Simulation summary

Q: What does r2SCAN give for SSe3Ti3(10-10) (#176) (slab: large)?
A: The r2SCAN-calculated hydrogen adsorption energy ΔE_H is -1.38 eV, the r2SCAN-calculated nitrogen adsorption energy ΔE_N is -2.73 eV and the E_ads(H) − E_ads(N) (r2SCAN) is 1.344 eV.

Q: What does r2SCAN give for CuAl2-type FeSn2(101)?
A: The r2SCAN-calculated hydrogen adsorption energy ΔE_H is 0.09 eV, the r2SCAN-calculated oxygen adsorption energy ΔE_O is 0.35 eV and the E_ads(H) − E_ads(O) (r2SCAN) is -0.26 eV.